DFT results

We ran r²SCAN on an O atom (bonded to 2 Ga and 1 Zn; 3.79 Å from the defect) at interstitial H (charge +1; as a hydroxyl; nearest metals Zn at 2.4 Å, Ga at 2.6 Å, Ga at 2.6 Å, In at 3.1 Å and Zn at 3.2 Å) in InGaZnO4 (amorphous, low density, 5.53 g/cm³) (remark: such values missed their lab check; a learned potential made the glass) and found that its nuclear quadrupole coupling constant C_Q of ¹⁷O is -4.32 MHz and its ηQ is 0.83. We ran r²SCAN on an O atom (bonded to 3 In; 2.97 Å from the defect) at an O vacancy holding one H (charge +1; as H on metal; the missing O was bonded to 3 In and 1 Ga; nearest metals Ga at 1.8 Å, In at 2.4 Å, In at 2.5 Å, In at 2.5 Å and Ga at 3.6 Å) in amorphous In-Ga-Zn oxide (In:Ga:Zn = 2:1:2) (remark: not checked against measurements; a learned potential made the glass; without the cell's charged background, about 0.2 eV higher per unit of positive charge; with the core hole its sign may differ) and found that its initial-state oxygen 1s core-electron binding energy minus its mean value in the film without defects is -0.15 eV and its initial-state chemical shift of the O 1s XPS binding energy from the same atom's defect-free value is 0.31 eV. When ZnO (wurtzite), Si content 4.17% of cation sites, compensating cation vacancies 4.17% of cation sites (no applied stress, one SQS realization with cell contents Zn44Si2O48) is calculated with PBEsol (remark: not checked against measurements), the static relative permittivity εr normal to c at constant strain is 9.91 and the static dielectric constant parallel to c at constant strain, ε∥^S is 11.08. When the dissociation of an adsorbed C6 chain into CCCCC* and C* on the Mo(321) surface (chain-C6: a chain of bare carbon atoms) is calculated with r2SCAN+rVV10//rev-vdW-DF2 (remark: the same calculation in rev-vdW-DF2 missed its lab check), the barrier height from the adsorbed reactant to the transition state is 1.18 eV. We ran r2SCAN+rVV10 on the reaction Hf(C2H5)* + F* + C2H6(g) → Hf(C2H5)2* + HF(g) at a top Hf atom (originally bonded to 6 F) on amorphous HfF4 model (1.39 nm² slab cell) (remark: not checked against measurements; one site of one small amorphous model) and found that its reaction energy ΔE for taking up the ligand is 2.34 eV. We ran HSE06 at r2SCAN's lattice on As on C's site next to N on C's site in C (Fd-3m) (charge 0, Cs symmetry, local vibrational mode: the only one found about its light atoms) (remark: further local modes may be missing) and found that its harmonic frequency is 1499 cm-1. When gaseous NiMe (name: methylnickel) is calculated with ωB97M-V//ωB97X-D3(BJ) (remark: a ground state's spin is unsure), the energy change of the anion on relaxation from the neutral geometry is -0.02 eV. When an O atom (bonded to 3 In at 2.04 to 2.13 Å) in amorphous In-Ga-Zn oxide (In:Ga:Zn = 5:1:3) (defect-free, quenched sample 2) is calculated with r2SCAN with semicore states (remark: such values missed their lab check; a learned potential made the glass), the nuclear quadrupole coupling constant C_Q of ¹⁷O is 4.90 MHz. When an isolated pair of neutral Te and I atoms (lowest electronic state found) is calculated with scalar-relativistic r2SCAN, the energy of the HOMO with the atoms 1.4 Å apart is -3.62 eV, the energy of the HOMO with the atoms 1.5 Å apart is -3.75 eV, the energy of the HOMO with the atoms 1.6 Å apart is -3.87 eV, the energy of the HOMO with the atoms 1.8 Å apart is -4.15 eV, the energy of the HOMO with the atoms 2 Å apart is -4.46 eV and the energy of the HOMO with the atoms 2.2 Å apart is -4.78 eV. We ran PBEsol on HSE06 geometries on the point defect C_i in m-zirconium(IV) oxide (charge +1, spin 1/2, about C1 symmetry, nucleus: Zr with 7 O at 2.08 to 2.24 Å and 1 C at 2.39 Å, 2.39 Å from the atom with the most spin) (remark: this charge is never the stable one; the isotropic part is numerically unsure by about 3 MHz; the isotropic part lacks core polarization) and found that its a_iso(⁹¹Zr) is 25.5 MHz. When CH2OH(ads) → HCHO(ads) + H(ads) on Si-terminated tetragonal WSi2(112) is calculated with harmonic transition-state theory on optB88-vdW//rev-vdW-DF2 (remark: the same calculation in rev-vdW-DF2 missed its lab check on barriers), the log10 k_fwd (s⁻¹) at 200 °C is 5.2, the log10 k_fwd (s⁻¹) at 300 °C is 6.4, the log10 k_fwd (s⁻¹) at 400 °C is 7.2 and the log₁₀(k_−1/s⁻¹), reverse step, per site with θ = 1 for each reacting adsorbate, T = 300 °C is 0.0. When Ga_Sn–F_O in rutile tin(IV) oxide (#136) (charge 0, atom: Ga with 5 O at 1.91 to 2.00 Å and 1 F at 2.29 Å, part of the defect) is calculated with r²SCAN, the ground-state Bader charge of Ga is 2.01 e. When rutile-phase TiO2 containing 1 Be in place of Ti and 1 vacant O site per 12 formula units (most stable of the configurations considered, sp. gr. P1, a ≤ b (ideal rutile axes), single domain at 0 K, cell fixed at its stress-free shape and volume) is calculated with PBEsol (remark: the same calculation in r2SCAN+rVV10 missed its lab check; the cell is polar, so this may be a frozen ferroelectric's response; undoped rutile TiO2 comes out much too soft), the large-signal permittivity along c over ±1 MV/cm is 189, the change in c-axis polarization on applying 1 MV/cm along c with the stiffer polarity is 13.02 μC cm⁻², the capacitive energy density on charging to 1 MV/cm along +c or −c, whichever is dielectrically stiffer is 5.58 J/cm³, the field-induced polarization at 1 MV/cm along c (softer field polarity) is 20.26 μC cm⁻² and the c-axis energy storage density (ESD) at 1 MV/cm for the softer polarity is 7.90 J/cm³. When V_Si–B_Ge in zincblende SiGe (ordered alloy, ground-state structure in each charge state) is calculated with HSE06 (remark: the spin is unsure; not checked against measurements), the (0/−) CTL above the VBM is 0.44 eV, the pressure derivative of the (0/-1) level position above the valence-band maximum is -2 meV/GPa and the pressure coefficient of EC − ε(0/-1) is -16 meV/GPa. We ran rev-vdW-DF2 on the surface reaction cyclo[CH2CH2CH2CH2CH](ads) → cyclo[CH2CH2CH2CHCH](ads) + H(ads) on Rh(211) (remark: not checked against measurements) and found that its reaction energy for separately adsorbed reactants and products is -0.53 eV. When an isolated pair of neutral Hg and Pb atoms (lowest electronic state found, classical scattering by the repulsive part of the potential, by centre-of-mass energy) is calculated with scalar-relativistic r2SCAN (remark: not checked against measurements), the diffusion cross section at 100 eV is 6.31 Å², the diffusion cross section at 300 eV is 4.22 Å², the diffusion cross section at 1000 eV is 2.48 Å² and the diffusion cross section at 3000 eV is 1.43 Å².